DFT results

Rh<sub>Hf</sub> in m-hafnium oxide (charge 0, spin 1/2, about C1 symmetry, nucleus: O with 1 Rh at 2.09 Å and 3 Hf at 2.17 to 2.27 Å, 2.09 Å from the atom with the most spin) was studied in r2SCAN on HSE06 geometries (remark: in a test radical the isotropic part was over 25% off the all-electron value), where its ¹⁷O isotropic hyperfine coupling constant equals -16.0 MHz and its A<sub>dip</sub>(¹⁷O) (A∥ = A<sub>iso</sub> + 2A_dip) equals -8.86 MHz.

Within r2SCAN on HSE06 geometries, La<sub>Al</sub>–Ga<sub>Al</sub> in corundum (alumina) (charge -1, spin 1/2, about C1 symmetry, nucleus: O with 3 Al at 1.84 to 1.97 Å, 2.28 Å from the atom with the most spin) (remark: this charge is never the stable one; in a test radical the isotropic part was over 25% off the all-electron value) is found to have a ¹⁷O isotropic hyperfine coupling constant of -47.1 MHz and an A<sub>dip</sub>(¹⁷O) (A∥ = A<sub>iso</sub> + 2A_dip) of -4.90 MHz.